Computed values

When tetragonal Tm2PdPtSb2 [P-4m2] is calculated with PET-OMat-S (machine-learned potential), the volume is 23 Å³/atom.
When CdGeTeO6 [P-31m] is calculated with MS0 (remark: doubtful: it includes the strain energy of another functional's geometry), the energy of formation is -1.2 eV/atom.
When rhombohedral CoRh3Sb4S4 [R3] is calculated with PBEsol (remark: doubtful), the mean electron mass is 0.51 m_e.
We ran PBEsol on orthorhombic Ir2Rh4Al3Ga3 [Pmmm] (uniaxial strain ∥ [100]: +1.6%) and found that its energy relative to the unstrained cell is 1.554 meV/atom and its uniaxial stress, positive in tension is 1.874 GPa.
When orthorhombic Cu3AsS4 [Pmc21] is calculated with PBEsol+DMFT, the largest lasting moment of a d shell in the paramagnet is 0.031 μB, the largest instantaneous moment of a d shell is 0.443 μB and the mass enhancement of the quasiparticles is 1.016.
When triclinic C4H5N3O2 [P1] (uniaxial strain ∥ [100]: -1.5%) is calculated with HSE06+D3, the longest distance from N to its first shell of neighbours is 1.450 Å.
When Cr2GaC MAX phase [P63/mmc] (-1% biaxial strain in the (0001) plane) is calculated with r²SCAN, the reflectance at 589 nm is 47.79 %, the refractive index at 589 nm is 4.162, the extinction coefficient at 589 nm is 2.288, the refractive index at 193 nm is 1.891 and the extinction coefficient at 193 nm is 3.457.
We ran rev-vdW-DF2+SOC on MgZrCoIn [F-43m] (on the lattice of MgZrIrIn) (remark: doubtful) and found that its largest spin moment on one atom is 0.000 μB.
We ran PBEsol on rhombohedral BeMg3S2Te2 [R3m] and found that its lowest optical phonon at the zone centre (negative if imaginary) is 29.39 cm⁻¹, its mean electronic relative permittivity is 5.420 and its long-wavelength refractive index (mean over directions) is 2.328.
When rhombohedral MnAl2HfO6 [R3] is calculated with PBEsol (remark: not the ground state), the net moment is 0.5 μB/atom.
We ran PBEsol on monoclinic BaSrGe2Se4 [P2/m] and found that its shear modulus (Hill average) is 29.15 GPa, its Young's modulus (Hill average) is 73.64 GPa, its Poisson's ratio (Hill average) is 0.263, its longitudinal speed of sound in a polycrystal is 4.151 km/s and its transverse speed of sound in a polycrystal is 2.354 km/s.
We ran HSE06 on monoclinic scandium pyrogermanate (Sc2Ge2O7) [C2/m] (9 GPa) and found that its calculated smallest direct gap is 6.681 eV.
We ran HSE06 on tetragonal Y2S2Te [I4/mmm] and found that its calculated smallest direct gap is 1.745 eV and its median energy of the optical transitions is 4.623 eV.
We ran HSE06 on monoclinic CsK2Ag3C6 [C2/m] and found that its volume is 27 Å³/atom.
We ran PBEsol on orthorhombic ordered Sn0.5Si0.5C3 [Amm2] and found that its density is 2.629 g/cm³, its mean distance to the nearest neighbour is 1.543 Å, its lattice constant a is 2.530 Å, its lattice constant b is 7.597 Å, its lattice constant c is 14.39 Å and its mean distance from the C site to its 4 nearest neighbours is 1.872 Å.
We ran r²SCAN on Ba2UZnO6 [Fm-3m] (+1.5% biaxial strain in the (001) plane) and found that its calculated smallest direct gap is 1.902 eV.